DFT-r2SCAN run on In₂Au₇Ag₂ in Immm finished: formation enthalpy = -0.1 eV per atom
DFT-r2SCAN run on Rh₆Cr₅Ge in Immm finished: formation enthalpy = -0.3 eV per atom
DFT-r2SCAN run on AlSr₅ in P4/mmm finished: formation enthalpy = -0.1 eV per atom
DFT-r2SCAN run on TlMgLi in P6₃/mmc finished: formation enthalpy = -0.2 eV per atom
r2SCAN+rVV10 run on VPtSe₅ in Cmcm finished: formation enthalpy = -0.5 eV per atom
DFT-r2SCAN run on Rh₃Fe₂ in I4/mmm finished: formation enthalpy = -0.2 eV per atom
DFT-r2SCAN run on WCuLi₄O₆ in C2 finished: formation enthalpy = -2.1 eV per atom
DFT-r2SCAN run on Zn₄AuSc₅ in P4/mmm finished: formation enthalpy = -0.5 eV per atom